* W₂S₅O [I4/mmm]: PET-MAD-S 1.6 (machine-learned potential) (remark: doubtful: the cell and its end members may not have kept one structure) alloy formation enthalpy from the Pm3̄m parent compounds WO₃ and WS₃ 66.37 meV per atom
* WSO2 [P4/mmm]: SCAN (remark: doubtful: it includes the strain energy of another functional's geometry) alloy formation enthalpy from the Pm3̄m parent compounds WO₃ and WS₃ -0.833 meV per atom